Calculated properties

With PBEsol on HSE06 geometries, we obtain for Pt on Si's site in diamond cubic Si (Fd-3m) (charge +1, spin 1/2, about C3v symmetry, nucleus: Si with 4 Si at 2.36 Å, 9.81 Å from the atom with the most spin, mean of 3 alike) (remark: rough, as it's sensitive to the k-mesh; the isotropic part lacks core polarization) an isotropic ²⁹Si hyperfine parameter A_iso of -2.19 MHz and an anisotropic ²⁹Si hyperfine constant b (A∥ = a + 2b) of -1.24 MHz.

With r2SCAN on HSE06 geometries, we obtain for a complex of C-site N and a Si vacancy defect in 3C-carborundum (3C polytype, charge 0, spin 3/2, about C3v symmetry, nucleus: Si with 4 C at 1.88 to 1.89 Å, 4.61 Å from the atom with the most spin, mean of 6 alike) (remark: a state with opposed spins is lower; not HSE06's ground state; the isotropic part lacks core polarization) an isotropic ²⁹Si hyperfine parameter A_iso of -2.36 MHz and an anisotropic ²⁹Si hyperfine constant b (A∥ = a + 2b) of -0.44 MHz.

Calculations on a complex of Si-site C and a Si vacancy defect in quartz (silicon dioxide) (No. 154) (charge -3, spin 1/2, about C1 symmetry, nucleus: Si with 4 O at 1.60 to 1.62 Å, part of the defect, 4.0 Å from the atom with the most spin) with DD-PBE0 on HSE06 geometries (remark: HSE06, which gave the structure, may spread the hole too far; the isotropic part lacks core polarization) yield an isotropic ²⁹Si hyperfine parameter A_iso of 0.02 MHz and an anisotropic ²⁹Si hyperfine constant b (A∥ = a + 2b) of -0.21 MHz.

With DD-PBE0 on HSE06 geometries, we obtain for a complex of N-site O and Si-site P in beta-trisilicon tetranitride (charge -1, spin 1/2, on the N site with 3 Si at a mean 1.73 Å, about C1 symmetry, nucleus: Si with 4 N at 1.72 to 1.74 Å, 2.58 Å from the atom with the most spin) (remark: this charge is never the stable one; the isotropic part lacks core polarization) an isotropic ²⁹Si hyperfine parameter A_iso of -10.1 MHz and an anisotropic ²⁹Si hyperfine constant b (A∥ = a + 2b) of -2.12 MHz.